Computed values

Q: What does r2SCAN give for rhombohedral Cr₂BaTl₂O₈ (R3̄m)?
A: The chromium 3d occupation number per atom is 3.9, the barycentre of the filled part of the Cr 3d band referenced to the valence band edge Ev is -3.87 eV, the oxygen 2p occupation number per atom is 4.7 and the barycentre of the filled part of the O 2p band referenced to the valence band edge Ev is -2.32 eV.

Task: estimate the r2SCAN+U result for monoclinic VPuKO₅ (C2/c).
Answer: potassium 3p occupation number per atom 6.0, barycentre of the filled part of the K 3p band referenced to the valence band edge Ev -12.42 eV, plutonium 6d occupation number per atom 1.3, barycentre of the filled part of the Pu 6d band referenced to the valence band edge Ev -3.88 eV, plutonium 5f occupation number per atom 4.8 and barycentre of the filled part of the Pu 5f band referenced to the valence band edge Ev -1.37 eV

Task: estimate the r2SCAN+U+rVV10 result for trigonal W₃CsBr₃Cl₄ (P3̄1c).
Answer: cesium 5p occupation number per atom 6.0, barycentre of the filled part of the Cs 5p band referenced to the valence band edge Ev -7.29 eV, tungsten 5d occupation number per atom 4.8, barycentre of the filled part of the W 5d band referenced to the valence band edge Ev -2.23 eV, bromine 4p occupation number per atom 5.5 and barycentre of the filled part of the Br 4p band referenced to the valence band edge Ev -1.53 eV

Q: What does r2SCAN+U give for monoclinic NpPtBa₂O₆ (C2/m)?
A: The barium 5p occupation number per atom is 5.9, the barycentre of the filled part of the Ba 5p band referenced to the valence band edge Ev is -12.17 eV, the platinum 5d occupation number per atom is 8.2, the barycentre of the filled part of the Pt 5d band referenced to the valence band edge Ev is -2.33 eV, the neptunium 6d occupation number per atom is 1.7 and the barycentre of the filled part of the Np 6d band referenced to the valence band edge Ev is -4.53 eV.

Q: What does r2SCAN give for rhombohedral GaAgPt₂Sc₄ (R3̄m)?
A: The gallium 4s occupation number per atom is 1.3, the centroid of the occupied Ga 4s PDOS (EF = 0) is -6.67 eV, the gallium 4p occupation number per atom is 2.7 and the centroid of the occupied Ga 4p PDOS (EF = 0) is -2.58 eV.

Task: estimate the r2SCAN+U result for CuIn2PuO8 (P-1).
Answer: plutonium 6d occupation number per atom 1.6, barycentre of the filled part of the Pu 6d band referenced to the valence band edge Ev -4.12 eV, plutonium 5f occupation number per atom 4.8, barycentre of the filled part of the Pu 5f band referenced to the valence band edge Ev -2.28 eV, oxygen 2p occupation number per atom 4.6 and barycentre of the filled part of the O 2p band referenced to the valence band edge Ev -2.63 eV

Task: estimate the r2SCAN+rVV10 result for triclinic C₁₃H₁₂AlCl₃N₂ (P1̄).
Answer: nitrogen 2p occupation number per atom 3.9, barycentre of the filled part of the N 2p band referenced to the valence band edge Ev -5.33 eV, hydrogen 1s occupation number per atom 0.7, barycentre of the filled part of the H 1s band referenced to the valence band edge Ev -5.62 eV, aluminum 3p occupation number per atom 0.8 and barycentre of the filled part of the Al 3p band referenced to the valence band edge Ev -3.46 eV

Q: What does r2SCAN give for trigonal PdRhBa₆ (P3̄1c)?
A: The barium 5p occupation number per atom is 6.0, the centroid of the occupied Ba 5p PDOS (EF = 0) is -14.31 eV, the rhodium 4d occupation number per atom is 9.1, the centroid of the occupied Rh 4d PDOS (EF = 0) is -1.83 eV, the palladium 4d occupation number per atom is 9.7 and the centroid of the occupied Pd 4d PDOS (EF = 0) is -2.82 eV.

Task: estimate the r2SCAN result for hexagonal CrScC₂ (P6₃/mmc).
Answer: scandium 3d occupation number per atom 1.8, centroid of the occupied Sc 3d PDOS (EF = 0) -3.37 eV, chromium 3d occupation number per atom 5.0, centroid of the occupied Cr 3d PDOS (EF = 0) -3.04 eV, carbon 2p occupation number per atom 3.3 and centroid of the occupied C 2p PDOS (EF = 0) -5.15 eV

Q: What does r2SCAN give for TiCuGeSi (P4/nmm)?
A: The germanium 4p occupation number per atom is 3.1, the centroid of the occupied Ge 4p PDOS (EF = 0) is -3.42 eV, the silicon 3p occupation number per atom is 2.8 and the centroid of the occupied Si 3p PDOS (EF = 0) is -3.91 eV.

Q: What does r2SCAN give for hexagonal Sc₂Se (P6₃/mmc)?
A: The scandium 3d occupation number per atom is 1.8, the centroid of the occupied Sc 3d PDOS (EF = 0) is -1.79 eV, the selenium 4p occupation number per atom is 4.8 and the centroid of the occupied Se 4p PDOS (EF = 0) is -4.55 eV.

Task: estimate the r2SCAN+U result for trigonal PuInNiO₆ (P3̄1c).
Answer: nickel 3d occupation number per atom 8.2, barycentre of the filled part of the Ni 3d band referenced to the valence band edge Ev -2.51 eV, indium 5s occupation number per atom 0.5, barycentre of the filled part of the In 5s band referenced to the valence band edge Ev -5.49 eV, indium 5p occupation number per atom 0.6 and barycentre of the filled part of the In 5p band referenced to the valence band edge Ev -3.74 eV